Computed values

Calculations on triisobutylaluminium adsorbed on a full inhibitor layer of (dimethylamino)trimethylsilane (bound by SiMe3(NMe2) + H* → SiC3H9* + C2H7N; 0.7 per nm²) on methylated a-SiO2 slab modeling SiOCH, bearing 2.8 Si-CH3 groups and 1.4 OH groups per nm² (surface cell area 1.45 nm², p = 10 Pa) with transition-state theory on ωB97M-V//r2SCAN+rVV10 (remark: not checked against measurements; one patch of a glass that a learned potential made; the slab may have a lower form; with estimated vibrations) yield a log10 of the equilibrium fractional coverage by the intact molecule, ignoring reactions (250 °C) of -7.0.

With transition-state theory on optB88-vdW//r2SCAN+rVV10, we obtain for H2 adsorbed on a full inhibitor layer of methanesulfonic acid (bound by MeSO3H → CH3SO3* + ½ H2; 5.6 per nm²) on bare TiN(100) (1.78 nm² cell, gas at 10 Pa) (remark: r2SCAN+rVV10 missed its lab check on layers' densities and losses) a log10 of the equilibrium fractional coverage by the intact molecule, ignoring reactions (250 °C) of -7.4.

Calculations on tetrakis(dimethylamido)hafnium adsorbed on a full inhibitor layer of (dimethylamino)dimethyl(3,3,3-trifluoropropyl)silane (bound by SiMe2(C2H4CF3)(NMe2) + H* → SiC5H10F3* + C2H7N; 1.7 per nm²) on amorphous HfO2 with 6.7×10¹⁴ OH/cm² (surface cell area 1.19 nm², p = 10 Pa) with transition-state theory on r2SCAN+rVV10 (remark: not checked against measurements; one patch of a glass that a learned potential made; with estimated vibrations) yield a log10 of the equilibrium fractional coverage by the intact molecule, ignoring reactions (250 °C) of -8.4.

Calculations on tetrakis(dimethylamido)hafnium adsorbed on a full inhibitor layer of pentanenitrile (bound by BuCN → C5H8N* + ½ H2; 2.7 per nm²), less one molecule per cell, on clean W(110) (surface cell area 1.48 nm², p = 10 Pa) with transition-state theory on r2SCAN+rVV10 (remark: not checked against measurements; with estimated vibrations) yield a log10 of the equilibrium fractional coverage by the intact molecule, ignoring reactions (250 °C) of -5.9.